DFT results

[r2SCAN meta-GGA] Zr2ZnGe (P21/m): average QTAIM atomic volume of Zr = 16.2 Å³, average QTAIM atomic volume of Zn = 19.8 Å³, average QTAIM atomic volume of Ge = 23.3 Å³
[r2SCAN meta-GGA] Ti4RhPd3 (P4/mmm): average QTAIM atomic volume of Ti = 10.5 Å³, average QTAIM atomic volume of Rh = 19.6 Å³, average QTAIM atomic volume of Pd = 20.2 Å³
[r2SCAN+rVV10] PbAcO2Cl (I4mm): average QTAIM atomic volume of Pb = 25.1 Å³, average QTAIM atomic volume of Ac = 22.7 Å³, average QTAIM atomic volume of O = 14.3 Å³, average QTAIM atomic volume of Cl = 30.9 Å³
[r2SCAN meta-GGA] La2PdPt (R-3m): average QTAIM atomic volume of La = 22.5 Å³, average QTAIM atomic volume of Pd = 31.3 Å³, average QTAIM atomic volume of Pt = 32.5 Å³